Crystal, Space group, Case, Functional, Result
alpha-quartz GeO2, P3221, +3% biaxial strain in the (0001) plane, LAK, ΔE vs. the undeformed cell 4.153 meV/atom; average in-plane stress (tensile positive) 2.050 GPa
MoSeTe, -, "sheet, +1.5% biaxial strain in its plane", Stillinger-Weber (force field), ΔE vs. the undeformed cell 5.439 meV/atom; mean normal membrane stress (tension positive) 1.645 N/m